First-principles data

Compound; Symmetry; System; Theory; Result
cubic GaAs; F-43m, #216; N_As substitutional defect at a 30° Shockley partial with Ga core, Burgers vector 1/6⟨112⟩, line along ⟨110⟩, glide plane (111), core structure: glide set, with its core atoms paired along the line, one defect per 16.0 Å of line; r2SCAN; "distance from N to its nearest atom (at the core, charge 0) 2.01 Å; Löwdin charge of N (at the core, charge 0) -0.73 e; distance of its best site from the core's centre (charge 0) 3.1 Å; excess Voronoi volume of its best site in the clean core (charge 0) -0.4 %"
cubic BAs; F-43m, #216; N_As at the As core of the 90° Shockley partial dislocation, Burgers vector 1/6⟨112⟩, line along ⟨110⟩, glide plane (111), core structure: glide set, with the double-period reconstruction, one defect per 13.5 Å of line; r2SCAN; "distance from N to its nearest atom (in the bulk, charge 0) 1.72 Å; Löwdin charge of N (in the bulk, charge 0) -0.29 e; relaxation volume (in the bulk, charge 0) -18.4 Å³"